{"compound": "vanadium dioxide (VO₂)", "space_group": "Pnnm", "system": "lattice fixed to that of MnO₂", "method": "DFT-PBEsol", "net magnetic moment μ [μ_B/atom]": 0.00}